Calculated properties

* the gas-phase ligand exchange RhCl(CO)2 + BBr3 → RhBr(CO)2 + BBr2Cl: ωB97X-D3(BJ) reacting Rh-Cl bond length in reactant 1 2.24 Å, Rh–Cl Mayer bond order in the first reactant (reacting bond) 0.84, first reactant's Hirshfeld charge on rhodium 0.27 e, separation between the B and Br atoms of the second reactant's reacting bond 1.89 Å, MBO(B–Br) for the reacting bond in the second reactant 1.38, B Hirshfeld charge (reactant 2) 0.09 e
* reactant-side complex (gas-phase ligand exchange, RhCl(CO)₂ + SiF₄ → RhF(CO)₂ + SiClF₃), singlet state: ωB97X-D3(BJ) d(Rh–Cl) for the bond broken by the reaction 2.29 Å, Rh-Cl Mayer bond order (bond broken by the reaction) 0.72, d(Si–F) for the bond broken by the reaction 1.61 Å, Si-F Mayer bond order (bond broken by the reaction) 0.96, Rh–F distance (bond formed in the reaction) 2.26 Å, bond order (Mayer) of the Rh–F bond formed on going from reactants to products 0.12
* saddle point for the gas-phase RhCl(CO)₂ + GeH₄ → RhH(CO)₂ + GeH₃Cl ligand-exchange reaction, step 1 of 2 on the singlet surface: ωB97X-D3(BJ) d(Rh–Cl) for the bond broken by the reaction 2.30 Å, Rh-Cl Mayer bond order (bond broken by the reaction) 0.80, d(Ge–H) for the bond broken by the reaction 1.99 Å, Ge-H Mayer bond order (bond broken by the reaction) 0.24, Rh–H distance (bond formed in the reaction) 1.60 Å, bond order (Mayer) of the Rh–H bond formed on going from reactants to products 0.69
* gas-phase protolytic ligand exchange between RhCl₃ and (CH₃)₂NNH₂ forming Rh(CH₃N(CH₃)NH)Cl₂ and HCl: ωB97X-D3(BJ) (remark: a ground state's spin is unsure) reacting Rh-Cl bond length in reactant 1 2.16 Å, Rh–Cl Mayer bond order in the first reactant (reacting bond) 1.09, first reactant's Hirshfeld charge on rhodium 0.47 e
* the gas-phase insertion RhCl3 + SiHCl → Rh(SiHCl2)Cl2: ωB97X-D3(BJ) (remark: a ground state's spin is unsure) reacting Rh-Cl bond length in reactant 1 2.16 Å, Rh–Cl Mayer bond order in the first reactant (reacting bond) 1.09, first reactant's Hirshfeld charge on rhodium 0.47 e